Calculated properties

1. polar Pca2₁ phase of ZrO2 with 6.25 cat.% Ge, (001) film, -1% biaxial strain, one Zr30Ge2O64 SQS: r2SCAN+rVV10 mass density 6.074 g/cm^3, effective frequency of the polar lattice vibrations 302 1/cm
2. solid Zr(C5Me5)(iPr-famd)Cl2, molecular crystal, space group P212121, 4 formula units per primitive cell, an ordered model of a disordered crystal: rev-vdW-DF2 ρ 1.415 g/cm^3, smallest lattice constant 9.313 angstrom, median of the three unit-cell edge lengths 14.184 angstrom, largest lattice constant 15.092 angstrom